1. pristine p(2×2)-reconstructed Ge(100) with buckled dimers, Cl atom (bonded to Si; Cl-Si 2.23 Å) of intact adsorbed Si2Cl6, 0.78 nm⁻² coverage: r2SCAN ΔSCF on r2SCAN+rVV10 geometries (remark: its lab check passed, but had no case like this; at best metastable, as a reacted form is lower) Cl 2p3/2 BE (vs. E_vac of the adsorbate-free surface, one-point calibration to experiment) 202.87 eV
2. aminated monoclinic HfO₂(001) (bridging NH₂: 3.8 nm⁻², bridging OH: 3.8 nm⁻²), Cl atom (in ClMoO2; bonded to Mo) of the adsorbed product of the step N-H* + MoO2Cl2 → N-MoO2Cl* + HCl, 0.95 nm⁻² coverage: r2SCAN ΔSCF on r2SCAN+rVV10 geometries (remark: its lab check passed, but had no case like this; the surface is metastable, as it has a lower form; the product may have lower forms) Cl 2p3/2 BE (vs. E_vac of the adsorbate-free surface, one-point calibration to experiment) 203.18 eV